DFT results

Within DFT-r2SCAN, Sc2Pd2Si3 (Cmcm) is found to have a first-neighbor distance r(Si–Si) of 2.29 Å, a first-neighbor distance r(Pd–Si) of 2.39 Å and a first-neighbor distance r(Sc–Si) of 2.80 Å. Bi3AlMo2O12 (C2/c) was studied in DFT-r2SCAN, where its first-neighbor distance r(Mo–O) equals 1.75 Å, its first-neighbor distance r(Al–O) equals 1.79 Å and its first-neighbor distance r(Bi–O) equals 2.22 Å. Within DFT-r2SCAN, Sc5MgAg3 (P63/mcm) is found to have a first-neighbor distance r(Sc–Ag) of 2.78 Å, a first-neighbor distance r(Mg–Mg) of 3.08 Å and a first-neighbor distance r(Sc–Sc) of 3.08 Å. Within r²SCAN+rVV10, Ca7Bi3O2 (Cmmm) is found to have a first-neighbor distance r(Ca–O) of 2.33 Å and a first-neighbor distance r(Ca–Bi) of 3.30 Å. KCdCl2F (P21/m) was studied in r²SCAN+rVV10, where its first-neighbor distance r(Cd–F) equals 2.13 Å, its first-neighbor distance r(K–F) equals 2.51 Å and its first-neighbor distance r(Cd–Cl) equals 2.61 Å. FePd12Pt3 (P4/mmm) was studied in DFT-r2SCAN, where its first-neighbor distance r(Fe–Pd) equals 2.70 Å, its first-neighbor distance r(Pd–Pd) equals 2.70 Å and its first-neighbor distance r(Pd–Pt) equals 2.76 Å. MnNi2CuN (P4/mmm) was studied in DFT-r2SCAN, where its first-neighbor distance r(Ni–N) equals 1.87 Å, its first-neighbor distance r(Mn–N) equals 1.91 Å and its first-neighbor distance r(Mn–Cu) equals 2.65 Å. TiRh2Cu (P4/mmm) was studied in DFT-r2SCAN, where its first-neighbor distance r(Rh–Cu) equals 2.63 Å and its first-neighbor distance r(Ti–Rh) equals 2.63 Å. Within r²SCAN+U, Y2CoRhO6 (P21/c) is found to have a first-neighbor distance r(Co–O) of 1.92 Å, a first-neighbor distance r(Rh–O) of 2.04 Å and a first-neighbor distance r(Y–O) of 2.22 Å. Mg2ScTaN4 (P2/m) was studied in DFT-r2SCAN, where its first-neighbor distance r(Ta–N) equals 2.09 Å, its first-neighbor distance r(Sc–N) equals 2.19 Å and its first-neighbor distance r(Mg–N) equals 2.20 Å. Within DFT-r2SCAN, NpMn2Ge2 (I4/mmm) is found to have a first-neighbor distance r(Ge–Ge) of 2.48 Å, a first-neighbor distance r(Mn–Ge) of 2.53 Å and a first-neighbor distance r(Np–Ge) of 3.17 Å. Li2CaMg2Si2 (R-3m) was studied in DFT-r2SCAN, where its first-neighbor distance r(Li–Si) equals 2.58 Å, its first-neighbor distance r(Mg–Si) equals 2.77 Å and its first-neighbor distance r(Ca–Mg) equals 3.20 Å.